According to SevenNet-0 (machine-learned potential), Nb2Re2Se7Te [Pm] (remark: doubtful: it includes the strain energy of another functional's geometry) has a heat of formation of -0.52 eV atom⁻¹.
According to PET-MAD-S 1.6 (machine-learned potential), TiNbRu2 [P4/mmm] has a heat of formation of -0.55 eV atom⁻¹.
At the PBE+SOC level, NaAgTe [P4/nmm] shows a heat of formation of -0.54 eV atom⁻¹.
According to PET-MAD-S 1.6+D3(BJ) (machine-learned potential), Janus SnSSe [P3m1] has a heat of formation of -0.51 eV atom⁻¹.
According to PET-OMat-S (machine-learned potential), TlBiSe2 [R-3m] has a heat of formation of -0.45 eV atom⁻¹.
At the r2SCAN level, SnGeSe4 [P-3m1] (remark: doubtful: it includes the strain energy of another functional's geometry) shows a heat of formation of -0.27 eV atom⁻¹.
According to PBEsol, ilmenite-type NaNbO3 has a heat of formation of -2.58 eV atom⁻¹. Experimentally, NaNbO3 (Pbcm) has a formation enthalpy of -1315.9 kJ/mol (298 K).
According to PET-OMat-S (machine-learned potential), Ga4AlSb5 [I-4] has a heat of formation of -0.14 eV atom⁻¹.
At the PBEsol level, ZrSiO4 [F-43m] shows a heat of formation of -3.03 eV atom⁻¹. Measurements on ZrSiO4 (phase not stated) find a formation enthalpy of -2033 kJ/mol, or -3.512 eV/atom (298 K).
According to PET-OMAD-S+D3(BJ) (machine-learned potential), Sc6YN7 [R-3m] has a heat of formation of -2.18 eV atom⁻¹.
At the SevenNet-l3i5 (machine-learned potential) level, GeSi3O8 [P3] shows a heat of formation of -2.49 eV atom⁻¹.
At the PBE level, InNa3O2 [Pmmm] shows a heat of formation of -0.98 eV atom⁻¹.
According to LAK, IrPt2NiSi2 [R-3m] (remark: doubtful: it includes the strain energy of another functional's geometry) has a heat of formation of -0.06 eV atom⁻¹.
At the PET-OMAD-S (machine-learned potential) level, Ta6AlGeC4 [P-6m2] shows a heat of formation of -0.61 eV atom⁻¹.
According to PBE, Pd2Co2SeSTe2 [P3m1] has a heat of formation of -0.16 eV atom⁻¹.
At the PW91 level, Pb2TiNbO6 [P4/mmm] (remark: doubtful: it includes the strain energy of another functional's geometry) shows a heat of formation of -2.20 eV atom⁻¹.
According to MACE-MPA-0 (machine-learned potential), In2GaYTe6 [P-6m2] has a heat of formation of -0.36 eV atom⁻¹.
According to LDA, TiSnS4 [P-3m1] (remark: doubtful: it includes the strain energy of another functional's geometry) has a heat of formation of -0.95 eV atom⁻¹.
According to PBEsol, GdFeO3-type YVO3 (started as P21/c) has a heat of formation of -3.06 eV atom⁻¹.
According to rev-vdW-DF2, PdPtTe2 [R3m] (remark: doubtful) has a heat of formation of -0.24 eV atom⁻¹.
According to PBE, FeLa2BiO6 [R-3] (remark: doubtful: it includes the strain energy of another functional's geometry) has a heat of formation of -2.23 eV atom⁻¹.
According to LDA, TiVSiGe [Pm] (remark: doubtful: it includes the strain energy of another functional's geometry) has a heat of formation of -0.41 eV atom⁻¹.
At the rVV10 level, Hf3N4 [I-43d] (remark: doubtful: it includes the strain energy of another functional's geometry) shows a heat of formation of -1.57 eV atom⁻¹.
At the LDA level, CoHg5O6 [P3m1] (remark: doubtful: it includes the strain energy of another functional's geometry) shows a heat of formation of -0.41 eV atom⁻¹.